First-principles data

TASK predicts that interstitial O near the interface of amorphous Al2O3 on amorphous In3GaZn2O8 (2.5 Å into the amorphous In3GaZn2O8 from interface 2, bonded to 1 Ga + 2 In + 1 Zn at charge +1, bonded to 3 In + 1 Zn at charge -2) (remark: one site in one model; shallow levels aren't counted) has a preferred charge state for a Fermi level at the valence band top of amorphous In$_{3}$GaZn$_{2}$O$_{8}$ of 0.00 e and a defect charge state with the Fermi level at the conduction band edge of amorphous In$_{3}$GaZn$_{2}$O$_{8}$ of -2 e.
r²SCAN gives interstitial O near the interface of amorphous HfO2 on amorphous In3GaZn2O8 (5.4 Å into the amorphous In3GaZn2O8 from interface 2, bonded to 2 O at charge +2, bonded to 2 In + 1 Zn at charge -2) (remark: one site in one model; shallow levels aren't counted; includes a wider rearrangement of the stack; the defect moves or rebonds away from this site; its depth differs with its charge) a preferred charge state for a Fermi level at the valence band top of amorphous In$_{3}$GaZn$_{2}$O$_{8}$ of 0.00 e and a defect charge state with the Fermi level at the conduction band edge of amorphous In$_{3}$GaZn$_{2}$O$_{8}$ of -2 e.